* Ta₂AlW₆Ti₃ [Imm2, #44]: MACE-MPA-0 (machine-learned potential) K_0 208 GPa
* Sb2AlNAs2 [P3m1]: SG4 formation energy 0.32 eV per atom
* Co5Ni [P4/mmm]: hybrid DFT (HSE06) (remark: doubtful: the run may have ended in a false, metastable or unconverged electronic or spin state) single-crystal elastic constant C44 121.3 GPa, maximum spin magnetic moment on a single atom 2.064 Bohr magnetons
* Nb₅Ga [Cmmm, #65]: r2SCAN+SOC formation energy -0.15 eV per atom